| crystal | symmetry | method | result |
|---|---|---|---|
| monoclinic C16H14INO | No. 4 | r²SCAN+rVV10 | theoretical bandgap energy 3.40 eV |
| Cs3AcBi2O6 | P-3m1 | r²SCAN+rVV10 | average volume per atom 24.2 Å³ per atom |
| cubic Y4Pd6Pt7 | No. 229 | r²SCAN | imaginary part of the interband dielectric function at 3 eV 19; imaginary part of the interband dielectric function at 5 eV 7.3 |
| triclinic C13H10O4 | No. 2 | r²SCAN+rVV10 | electron m* at 10° relative to [01−1] 2.6 m_e; electron effective mass in a direction tilted 11 degrees from the a axis 7.7 m_e; electron m* at 7° relative to [1−1−1] 21 m_e |
| C15 Laves phase GdRu2 | - | r²SCAN | average Bader charge of Gd 1.44 e; average Bader charge of Ru -0.72 e |
| CaMgAuIn | C2/m | r²SCAN | imaginary part of the interband dielectric function at 0.5 eV 62; imaginary part of the interband dielectric function at 0.75 eV 43; imaginary part of the interband dielectric function at 1 eV 37; imaginary part of the interband dielectric function at 1.25 eV 25; imaginary part of the interband dielectric function at 1.5 eV 22; imaginary part of the interband dielectric function at 2 eV 20 |
| Na2SmYTe4 | P2/m | r²SCAN+rVV10 | formation energy -1.58 eV atom⁻¹ |
| Ba12FeSi3S20 | Pm | r²SCAN+rVV10 | net spin moment 0.00 μB/atom |